Simulation summary

crystal	space group	system	theory	remark	result	observed
Hf<sub>2</sub>GeSi<sub>3</sub>N<sub>8</sub>	Cm	-	DFT (LDA)	-	E<sub>form</sub> -1.4 eV/atom	-
MoTiSi	Ima2	tantalum incorporated on the molybdenum sublattice, Ta doping level: 12.5%	DFT-r2SCAN	-	density of states within about 0.4 eV of the Fermi energy 0.688 states/eV per atom	-
ordered Zr<sub>0.5</sub>Ti<sub>0.5</sub>N	P4/mmm	-	DFT-PBE	-	a 3.151 angstrom; c-axis lattice parameter 4.434 angstrom; crystallographic density D<sub>x</sub> 6.304 g/cm^3; mean nearest-neighbor separation 2.217 angstrom; min. internuclear distance 2.217 angstrom	-
B3 AlAs	-	(110) slab, thickness t = 12.2 Å	DFT-r2SCAN	-	ionization energy 5.6 eV	AlAs (F-43m): ionisation energy = 6 eV
Re<sub>2</sub>AuAgO<sub>8</sub>	I-4	-	LAK	doubtful: it includes the strain energy of another functional's geometry	ΔE<sub>mix</sub> vs. I41/a AgReO<sub>4</sub> and I41/a AuReO<sub>4</sub> 0.099 meV/atom	-
W<sub>2</sub>CTa	R-3m	bismuth incorporated on the tantalum sublattice, 1 out of 7	r²SCAN+SOC	doubtful: it includes the strain energy of another functional's geometry	substitution energy E<sub>sub</sub> 2.4 eV	-
Co2NiSi6	P-3m1	neutral Co vacancy, 36-atom cell	DFT-PBEsol	-	density of states within about 0.4 eV of the Fermi energy 0.228 states/eV per atom	-
Sn4SeSO6	R3m, #160	-	MACE-MPA-0 (machine-learned potential)	-	bulk modulus B 70 GPa	-
BN	F-43m	(110) slab, thickness t = 6.4 Å	DFT-PBE	-	calculated band gap E<sub>g</sub> 2.2 eV	bulk BN (cubic, F-43m): band gap = 6.4 eV
RbTlO	P4/nmm	P substituting for O, 1 in 8	rSCAN	doubtful	cell spin magnetic moment 1 Bohr magnetons	-
Cr2SeTe	P4mm	sheet, 1 layer	DFT-PBEsol	doubtful	net magnetic moment μ 0.2 μB/atom	-
HfScSi	P6<sub>3</sub>/mmc	(11-20) slab, thickness t = 9.3 Å	DFT-PBEsol	-	vacuum work function 3.3 eV	-
AlCoRu	Cmcm	(001) slab, thickness t = 6.4 Å	DFT-PBEsol	-	density of states within about 0.2 eV of the Fermi energy 1.270 states/eV per atom; degree of spin polarisation around E<sub>F</sub> -26.26 %; largest local magnetic moment (spin contribution) 1.620 Bohr magnetons	-
B2 AlSc	Pm-3m	tantalum incorporated on the scandium sublattice, 1 out of 16	DFT-PBEsol	-	density of states within about 0.4 eV of the Fermi energy 0.561 states/eV per atom	-
rutile GeO<sub>2</sub>	P4<sub>2</sub>/mnm	(100) slab, thickness t = 6.6 Å	MACE-MPA-0 (machine-learned potential)	-	surface formation energy 0.9 J m⁻²	-
Fe	-	thin (111)-oriented layer, thickness ≈ 8 Å, Co substituted for the outermost Fe	DFT-PBEsol	-	vacuum work function 5.3 eV	-
In3Al2As5	Imm2	-	DFT-PBE	doubtful: the gap is so narrow that the bands may be inverted	effective mass of electrons 0.03 m₀	-
Al<sub>6</sub>SbAs<sub>5</sub>	P31m	-	DFT-PBE	-	direction-averaged hole mass m<sub>h</sub> (harmonic mean) 0.274 m₀	-
BaSr2Ti3O9	P-3m1	neutral O vacancy (site 2 of 2), 30-atom cell	DFT-PBE	-	calculated largest energy gap near the Fermi level 1.941 eV; calculated ε(lowest unoccupied) − ε(highest occupied) 0.000 eV	-
Cu2InAlO4	C2/m	-	SevenNet-0 (machine-learned potential)	-	G<sub>VRH</sub> 46.89 GPa; polycrystalline Young's modulus (Hill) 126.5 GPa; VRH Poisson's ratio 0.349; longitudinal sound velocity v<sub>l</sub> (polycrystalline) 5.995 km s⁻¹; transverse wave speed c<sub>T</sub> in a polycrystalline solid 2.885 km s⁻¹; Debye temperature derived from elastic moduli 418.7 K	-
chalcopyrite GaP<sub>0.5</sub>As<sub>0.5</sub>	-	-	DFT (LDA)	-	volume 21 Å³ per atom	-
AlSc<sub>2</sub>N<sub>3</sub>	I4/mmm	(110) slab, thickness t = 4.4 Å	DFT (LDA)	-	electron affinity 2.9 eV	-
Cu2Sb	P4/nmm	-	DFT-r2SCAN	doubtful: it includes the strain energy of another functional's geometry	E<sub>form</sub> 0.0 eV/atom	formation enthalpy = -2.75 kcal/mol, or -0.0398 eV/atom
MgBi2TiS6	R3	-	PBEsol0	-	calculated largest energy gap near the Fermi level 2.229 eV; calculated ε(lowest unoccupied) − ε(highest occupied) 2.229 eV	-
TiHf<sub>2</sub>S<sub>3</sub>Se<sub>3</sub>	Cm	-	r²SCAN+D3(BJ)	-	a 18.81 angstrom; lattice parameter b 3.620 angstrom; c-axis lattice parameter 5.993 angstrom; crystallographic density D<sub>x</sub> 6.007 g/cm^3; mean nearest-neighbor separation 2.523 angstrom; lattice parameter β (conventional cell) 90.38 °	-
Pt2B	P63/mmc	Ir substituting for Pt, 6.25% Ir	DFT-PBE	-	a 2.921 angstrom; c-axis lattice parameter 10.49 angstrom; doped-site bond distance d<sub>avg</sub>, averaged over the 3 nearest neighbours 2.156 angstrom; relative change in volume per atom -0.583 %	-
C16 RhZr<sub>2</sub>	-	(101) slab, thickness t = 6.3 Å	DFT-PBEsol	-	vacuum work function 3.9 eV	-
GaIn<sub>3</sub>SbP<sub>3</sub>	R3m	-	PBEsol+D3(BJ)-ATM	doubtful: the gap is so narrow that the bands may be crossed or inverted	calculated band gap E<sub>g</sub> 0.1 eV	-
4H-Ge	-	(0001) slab, slab thickness 6.6 Å, H-passivated	DFT-PBEsol	-	surface energy referenced to the bulk and molecular H<sub>2</sub> 0.288 J m⁻²	-
TiO<sub>2</sub>(B)	C2/m	(100) slab, thickness t = 5.8 Å	Buckingham (force field)	doubtful: a label or description may not fit the structure that was computed	surface formation energy 1.8 J m⁻²	TiO2 (rutile, P42/mnm): mean surface energy = 2.2 J/m² (calorimetry)
FePtGeSi	P21	-	MACE-MPA-0 (machine-learned potential)	-	bulk modulus B 112 GPa	-
Ge3C	P3m1	Bi substituting for Ge (site 6 of 6), 1 in 24	DFT (LDA)	-	density of states within about 0.4 eV of the Fermi energy 0.241 states/eV per atom	-